First-principles data

Task: estimate the r2SCAN0 result for Cd substituting for Ga in ScCu2GaO4 (P-3m1) (1 in 4).
Answer: calculated widest gap in the density of states around EF 2.588 eV, calculated gap between the highest occupied and lowest unoccupied levels 0.000 eV, net spin magnetic moment per cell 1 μ_B and largest local magnetic moment (spin contribution) 0.176 μ_B

Q: What does r²SCAN give for the monoclinic InGaO₃(100) surface (#12) (19.1 Å film)?
A: The E_vac − E_CBM is 4.48 eV.

Q: What does SevenNet-l3i5 (machine-learned potential) give for a neutral Li-on-Ga antisite in α-LiGaO2 (R-3m) (28-atom cell, from the pure elements)?
A: The formation enthalpy is 3.61 eV.

Q: What does PBE0 give for Ba₄SeS₇ (#1)?
A: The calculated band gap Eg is 3.09 eV.

Q: What does r²SCAN give for a neutral Rh vacancy (V_Rh) in rhodium trifluoride (#167) (32-atom cell)?
A: The calculated gap between the highest occupied and lowest unoccupied levels is 0.389 eV.

Task: estimate the WC result for InBP₂ (#156).
Answer: DOS near EF (about ±0.2 eV) 0.128 states/eV per atom

Task: estimate the TPSS result for a nanosheet of Sn₂SSe₃ (#8) (2 layers).
Answer: hole conductivity effective mass (directional harmonic mean) 0.371 m_0

Q: What does r2SCAN+SOC give for the TaWN₂(112̄0) surface (#187) (7.3 Å film) (remark: doubtful: it includes the strain energy of another functional's geometry)?
A: The surface formation energy is 2.38 J/m².